First-principles data

Calculations on Ba₂MgAg₄Zn₃ (space group P4̄m2, no. 115) with r2SCAN meta-GGA yield a states at the Fermi level per eV per atom of its element (Ba 5d) of 0.78, a states at the Fermi level per eV per atom of its element (Ag 4d) of 0.030 and a states at the Fermi level per eV per atom of its element (Zn 3d) of 0.004. With r2SCAN+rVV10, we obtain for Cs₂BiBr₅ (space group Pnma, no. 62) a quadrupole coupling size (Bi) of 188 MHz and a highest NQR line (Bi) of 31.1 MHz.